[rev-vdW-DF2] Si(CH3)3(OC(CH3)(CHC(CH3)(O))) on Cu(111): shortest O-Cu distance (adsorbate O, surface Cu) = 2.09 Å, longest carbon-carbon bond length in the adsorbate = 1.50 Å, longest carbon-oxygen bond length in the adsorbate = 1.33 Å, intra-adsorbate O–Si bond length = 1.71 Å, longest silicon-carbon bond length in the adsorbate = 1.87 Å